First-principles data

Ba₃GeO₅ (R3m); r2SCAN + SOC; VB spin splitting 0.00 meV; spin-orbit-induced spin splitting in the conduction band 0.00 meV
Sc2RhAg (P4/mmm); DFT-r2SCAN; λ at the reflectance dip 420 nm; reflectance R(λ_dip) 31 %
CsMnInI₄ (cesium manganese indium iodide) (P2₁/m); r2SCAN+U+rVV10; energy above hull (E_hull) 50 meV/atom; ρ 4.47 g/cm3; formation energy with SOC -0.981 eV/atom
intermetallic Ni₄Cu (Immm); DFT-r2SCAN; cell volume per atom 10.7 Å3/atom